Calculated properties

| Crystal | Symmetry | System | Functional | Remark | ω<sub>max</sub>(Γ) [cm-1] |
|---|---|---|---|---|---|
| ZrPd<sub>2</sub>Zn<sub>3</sub> | P4mm | using the TiPd<sub>2</sub>Zn<sub>3</sub> cell parameters | GGA-PBEsol | without LO-TO splitting | 236 |
| wurtsalt ZnZrN<sub>2</sub> | - | under 5 GPa | GGA-PBEsol | without LO-TO splitting | 704 |